First-principles data

According to LAK on r²SCAN geometries, a Ga atom (bonded to 4 O; 3.96 Å from the defect) at interstitial H (charge -1; as H on metal; nearest metals Zn at 1.6 Å, In at 1.9 Å, In at 2.8 Å, Ga at 3.1 Å and In at 3.4 Å) in In-Ga-Zn oxide (amorphous, 3:2:1 metal atomic ratio) (remark: such values missed their lab check; a learned potential made the glass; usually not the lowest form at this charge; includes a lasting rearrangement of the glass) has a quadrupole coupling C_Q of ⁷¹Ga of 16.4 MHz.